First-principles data

HfTiN2 (P4/mmm)
functional: WC
DOS within ~0.2 eV of E$_F$: 0.392 states/eV per atom
average Fermi velocity: 7.659 10⁵ m/s

Ni2AuAlSb2 (R3m), -1.2% biaxial strain in the (0001) plane
functional: DFT-PBE
DOS within ~0.2 eV of E$_F$: 0.394 states/eV per atom